formula & case & method & remark & result \\
\hline
two-atom system of uncharged H and Ba in free space & interaction energy as a fraction of the bare internuclear repulsion, lowest state identified & scalar-relativistic r²SCAN & not checked against measurements & screening function at an interatomic distance of 0.6 Å 0.0685; screening function at an interatomic distance of 0.7 Å 0.0503; screening function at an interatomic distance of 0.8 Å 0.0365; screening function at an interatomic distance of 0.9 Å 0.0264; screening function at an interatomic distance of 1 Å 0.0189; screening function at an interatomic distance of 1.1 Å 0.0133 \\
an isolated pair of neutral Ni and Nb atoms & lowest electronic state found, the interaction energy over the bare nuclei's repulsion & scalar-relativistic r²SCAN & not checked against measurements & screening function at an interatomic distance of 0.25 Å 0.175; screening function at an interatomic distance of 0.3 Å 0.135; screening function at an interatomic distance of 0.35 Å 0.106; screening function at an interatomic distance of 0.4 Å 0.0842; screening function at an interatomic distance of 0.45 Å 0.0674; screening function at an interatomic distance of 0.5 Å 0.0547 \\
two-atom system of uncharged Ga and W in free space & interaction energy as a fraction of the bare internuclear repulsion, lowest state identified & scalar-relativistic r²SCAN & not checked against measurements & screening function at an interatomic distance of 0.35 Å 0.0847; screening function at an interatomic distance of 0.4 Å 0.0654; screening function at an interatomic distance of 0.45 Å 0.0516; screening function at an interatomic distance of 0.5 Å 0.0412; screening function at an interatomic distance of 0.6 Å 0.0262; screening function at an interatomic distance of 0.7 Å 0.0167 \\
two-atom system of uncharged C and Ta in free space & interaction energy as a fraction of the bare internuclear repulsion, lowest state identified & scalar-relativistic r²SCAN & not checked against measurements; lacks spin-orbit coupling, which matters here & screening function at an interatomic distance of 1.4 Å -0.000300; screening function at an interatomic distance of 1.5 Å -0.000880 \\
two-atom system of uncharged Na and Ge in free space & interaction energy as a fraction of the bare internuclear repulsion, lowest state identified & scalar-relativistic r²SCAN & not checked against measurements & screening function at an interatomic distance of 1.6 Å 0.00175; screening function at an interatomic distance of 1.8 Å 0.000778; screening function at an interatomic distance of 2 Å 0.000110; screening function at an interatomic distance of 2.2 Å -0.000331; screening function at an interatomic distance of 2.4 Å -0.000603 \\
two-atom system of uncharged Zn and Bi in free space & interaction energy as a fraction of the bare internuclear repulsion, lowest state identified & scalar-relativistic r²SCAN & not checked against measurements & screening function at an interatomic distance of 0.35 Å 0.0847; screening function at an interatomic distance of 0.4 Å 0.0667; screening function at an interatomic distance of 0.45 Å 0.0532; screening function at an interatomic distance of 0.5 Å 0.0423; screening function at an interatomic distance of 0.6 Å 0.0268; screening function at an interatomic distance of 0.7 Å 0.0177 \\
two-atom system of uncharged Ar and Mo in free space & interaction energy as a fraction of the bare internuclear repulsion, lowest state identified & scalar-relativistic r²SCAN & not checked against measurements & screening function at an interatomic distance of 0.25 Å 0.187; screening function at an interatomic distance of 0.3 Å 0.148; screening function at an interatomic distance of 0.35 Å 0.121; screening function at an interatomic distance of 0.4 Å 0.0963; screening function at an interatomic distance of 0.45 Å 0.0773; screening function at an interatomic distance of 0.5 Å 0.0632 \\
two-atom system of uncharged O and Na in free space & interaction energy as a fraction of the bare internuclear repulsion, lowest state identified & scalar-relativistic r²SCAN & not checked against measurements & screening function at an interatomic distance of 0.3 Å 0.224; screening function at an interatomic distance of 0.35 Å 0.181; screening function at an interatomic distance of 0.4 Å 0.146; screening function at an interatomic distance of 0.45 Å 0.117; screening function at an interatomic distance of 0.5 Å 0.0945; screening function at an interatomic distance of 0.6 Å 0.0621 \\
two-atom system of uncharged S and Sb in free space & interaction energy as a fraction of the bare internuclear repulsion, lowest state identified & scalar-relativistic r²SCAN & not checked against measurements & screening function at an interatomic distance of 2 Å -0.000491; screening function at an interatomic distance of 2.2 Å -0.000677 \\
two-atom system of uncharged O and Ta in free space & interaction energy as a fraction of the bare internuclear repulsion, lowest state identified & scalar-relativistic r²SCAN & not checked against measurements; lacks spin-orbit coupling, which matters here & screening function at an interatomic distance of 1.4 Å -0.000734; screening function at an interatomic distance of 1.5 Å -0.00124 \\
two-atom system of uncharged N and Pt in free space & interaction energy as a fraction of the bare internuclear repulsion, lowest state identified & scalar-relativistic r²SCAN & not checked against measurements & screening function at an interatomic distance of 0.5 Å 0.0529; screening function at an interatomic distance of 0.6 Å 0.0349; screening function at an interatomic distance of 0.7 Å 0.0225 \\
two-atom system of uncharged Na and Fe in free space & interaction energy as a fraction of the bare internuclear repulsion, lowest state identified & scalar-relativistic r²SCAN & not checked against measurements & screening function at an interatomic distance of 0.45 Å 0.0859; screening function at an interatomic distance of 0.5 Å 0.0692; screening function at an interatomic distance of 0.6 Å 0.0470; screening function at an interatomic distance of 0.7 Å 0.0338; screening function at an interatomic distance of 0.8 Å 0.0248; screening function at an interatomic distance of 0.9 Å 0.0178 \\
two-atom system of uncharged He and Ta in free space & interaction energy as a fraction of the bare internuclear repulsion, lowest state identified & scalar-relativistic r²SCAN & not checked against measurements; lacks spin-orbit coupling, which matters here & screening function at an interatomic distance of 3.25 Å 8.12e-05 \\
two-atom system of uncharged Li and Xe in free space & interaction energy as a fraction of the bare internuclear repulsion, lowest state identified & scalar-relativistic r²SCAN & not checked against measurements & screening function at an interatomic distance of 2.4 Å 0.000478; screening function at an interatomic distance of 2.6 Å 0.000298; screening function at an interatomic distance of 2.8 Å 0.000198; screening function at an interatomic distance of 3 Å 0.000138; screening function at an interatomic distance of 3.25 Å 8.59e-05; screening function at an interatomic distance of 3.5 Å 4.54e-05 \\
two-atom system of uncharged Ne and Ir in free space & interaction energy as a fraction of the bare internuclear repulsion, lowest state identified & scalar-relativistic r²SCAN & not checked against measurements & screening function at an interatomic distance of 0.25 Å 0.166; screening function at an interatomic distance of 0.3 Å 0.128; screening function at an interatomic distance of 0.35 Å 0.0993; screening function at an interatomic distance of 0.4 Å 0.0789; screening function at an interatomic distance of 0.45 Å 0.0635; screening function at an interatomic distance of 0.5 Å 0.0513 \\
two-atom system of uncharged Sr and I in free space & interaction energy as a fraction of the bare internuclear repulsion, lowest state identified & scalar-relativistic r²SCAN & not checked against measurements & screening function at an interatomic distance of 2.4 Å -0.000135; screening function at an interatomic distance of 2.6 Å -0.000261 \\
two-atom system of uncharged Nb and Mo in free space & interaction energy as a fraction of the bare internuclear repulsion, lowest state identified & scalar-relativistic r²SCAN & not checked against measurements & screening function at an interatomic distance of 0.3 Å 0.125; screening function at an interatomic distance of 0.35 Å 0.0990; screening function at an interatomic distance of 0.4 Å 0.0805; screening function at an interatomic distance of 0.45 Å 0.0636; screening function at an interatomic distance of 0.5 Å 0.0507; screening function at an interatomic distance of 0.6 Å 0.0340 \\
O–O pair (neutral atoms, isolated) & interaction energy as a fraction of the bare internuclear repulsion, lowest state identified & scalar-relativistic r²SCAN & not checked against measurements & screening function at an interatomic distance of 0.3 Å 0.224; screening function at an interatomic distance of 0.35 Å 0.182; screening function at an interatomic distance of 0.4 Å 0.145; screening function at an interatomic distance of 0.45 Å 0.114; screening function at an interatomic distance of 0.5 Å 0.0887; screening function at an interatomic distance of 0.6 Å 0.0517 \\
an isolated pair of neutral Si and Tc atoms & lowest electronic state found, the interaction energy over the bare nuclei's repulsion & scalar-relativistic r²SCAN & not checked against measurements & screening function at an interatomic distance of 0.2 Å 0.252; screening function at an interatomic distance of 0.25 Å 0.193; screening function at an interatomic distance of 0.3 Å 0.152; screening function at an interatomic distance of 0.35 Å 0.123; screening function at an interatomic distance of 0.4 Å 0.101; screening function at an interatomic distance of 0.45 Å 0.0814 \\
two-atom system of uncharged Cr and Ru in free space & interaction energy as a fraction of the bare internuclear repulsion, lowest state identified & scalar-relativistic r²SCAN & not checked against measurements & screening function at an interatomic distance of 0.6 Å 0.0383; screening function at an interatomic distance of 0.7 Å 0.0244; screening function at an interatomic distance of 0.8 Å 0.0155; screening function at an interatomic distance of 0.9 Å 0.0100; screening function at an interatomic distance of 1 Å 0.00652; screening function at an interatomic distance of 1.1 Å 0.00417 \\
an isolated pair of neutral Al and Se atoms & lowest electronic state found, the interaction energy over the bare nuclei's repulsion & scalar-relativistic r²SCAN & not checked against measurements & screening function at an interatomic distance of 1.2 Å 0.00624; screening function at an interatomic distance of 1.3 Å 0.00433; screening function at an interatomic distance of 1.4 Å 0.00279; screening function at an interatomic distance of 1.5 Å 0.00156; screening function at an interatomic distance of 1.6 Å 0.000620; screening function at an interatomic distance of 1.8 Å -0.000592 \\
two-atom system of uncharged K and Zn in free space & interaction energy as a fraction of the bare internuclear repulsion, lowest state identified & scalar-relativistic r²SCAN & not checked against measurements & screening function at an interatomic distance of 0.2 Å 0.259; screening function at an interatomic distance of 0.25 Å 0.199; screening function at an interatomic distance of 0.3 Å 0.153; screening function at an interatomic distance of 0.35 Å 0.121; screening function at an interatomic distance of 0.4 Å 0.0981; screening function at an interatomic distance of 0.45 Å 0.0810 \\
an isolated pair of neutral B and Ir atoms & lowest electronic state found, the interaction energy over the bare nuclei's repulsion & scalar-relativistic r²SCAN & not checked against measurements & screening function at an interatomic distance of 0.5 Å 0.0539; screening function at an interatomic distance of 0.6 Å 0.0361 \\
two-atom system of uncharged Li and Y in free space & interaction energy as a fraction of the bare internuclear repulsion, lowest state identified & scalar-relativistic r²SCAN & not checked against measurements & screening function at an interatomic distance of 2.4 Å -0.000486 \\
an isolated pair of neutral F and Ar atoms & lowest electronic state found, the interaction energy over the bare nuclei's repulsion & scalar-relativistic r²SCAN & not checked against measurements & screening function at an interatomic distance of 1.4 Å 0.00353; screening function at an interatomic distance of 1.5 Å 0.00249; screening function at an interatomic distance of 1.6 Å 0.00168; screening function at an interatomic distance of 1.8 Å 0.000658; screening function at an interatomic distance of 2 Å 0.000164; screening function at an interatomic distance of 2.2 Å -3.72e-05 \\
two-atom system of uncharged Pd and Cd in free space & interaction energy as a fraction of the bare internuclear repulsion, lowest state identified & scalar-relativistic r²SCAN & not checked against measurements & screening function at an interatomic distance of 0.8 Å 0.0152; screening function at an interatomic distance of 0.9 Å 0.0106; screening function at an interatomic distance of 1 Å 0.00758; screening function at an interatomic distance of 1.1 Å 0.00544; screening function at an interatomic distance of 1.2 Å 0.00389; screening function at an interatomic distance of 1.3 Å 0.00275 \\
an isolated pair of neutral Ta and Pt atoms & lowest electronic state found, the interaction energy over the bare nuclei's repulsion & scalar-relativistic r²SCAN & not checked against measurements; lacks spin-orbit coupling, which matters here & screening function at an interatomic distance of 1.1 Å 0.00234; screening function at an interatomic distance of 1.2 Å 0.00155; screening function at an interatomic distance of 1.3 Å 0.00101; screening function at an interatomic distance of 1.4 Å 0.000638; screening function at an interatomic distance of 1.5 Å 0.000377; screening function at an interatomic distance of 1.6 Å 0.000197 \\
two-atom system of uncharged In and Sn in free space & interaction energy as a fraction of the bare internuclear repulsion, lowest state identified & scalar-relativistic r²SCAN & not checked against measurements & screening function at an interatomic distance of 2.4 Å -9.83e-05 \\
two-atom system of uncharged Be and O in free space & interaction energy as a fraction of the bare internuclear repulsion, lowest state identified & scalar-relativistic r²SCAN & not checked against measurements & screening function at an interatomic distance of 0.25 Å 0.279; screening function at an interatomic distance of 0.3 Å 0.222; screening function at an interatomic distance of 0.35 Å 0.180; screening function at an interatomic distance of 0.4 Å 0.149; screening function at an interatomic distance of 0.45 Å 0.126; screening function at an interatomic distance of 0.5 Å 0.109 \\
two-atom system of uncharged Li and Ru in free space & interaction energy as a fraction of the bare internuclear repulsion, lowest state identified & scalar-relativistic r²SCAN & not checked against measurements & screening function at an interatomic distance of 0.8 Å 0.0258; screening function at an interatomic distance of 0.9 Å 0.0177; screening function at an interatomic distance of 1 Å 0.0119; screening function at an interatomic distance of 1.1 Å 0.00799; screening function at an interatomic distance of 1.2 Å 0.00536; screening function at an interatomic distance of 1.3 Å 0.00367 \\
two-atom system of uncharged Mn and Br in free space & interaction energy as a fraction of the bare internuclear repulsion, lowest state identified & scalar-relativistic r²SCAN & not checked against measurements & screening function at an interatomic distance of 2 Å -0.000400 \\
an isolated pair of neutral Ti and Ru atoms & lowest electronic state found, the interaction energy over the bare nuclei's repulsion & scalar-relativistic r²SCAN & not checked against measurements; r2SCAN's free Ti atom has a configuration that isn't the lowest in CCSD(T) & screening function at an interatomic distance of 1.5 Å -4.88e-05; screening function at an interatomic distance of 1.6 Å -0.000376 \\